crystal; symmetry; case; method; ΔE vs. the undeformed cell [meV per atom]; ⟨σ∥⟩ (tension positive) [GPa]
Cd2Hg2ZnSe5; Cm, no. 8; -0.75% (001) biaxial strain; PBEsol; 0.583; -0.460
gamma-InSe; R3m; +2.4% biaxial strain in the (0001) plane; rev-vdW-DF2; 6.746; 1.530